formula & system & functional & remark & E$_B$(W 4f7/2) (E$_F$ = 0, calibrated to one experimental line) [eV] & XPS chemical shift of W 4f7/2 from the substrate component [eV] \\
\hline
clean W(110) surface & surface W atom (bonded to 10 W, and to 2 Cl of the adsorbate; 0.1 Å above the adsorbate-free surface's top heavy atom) beside reacted SnCl4 (split into Sn (on W) and 4 × Cl (on W)), 0.88 nm⁻² coverage & PBEsol ΔSCF on r²SCAN+rVV10 geometries & its lab check passed, but had no case like this; other products may be lower & 31.46 & 0.07 \\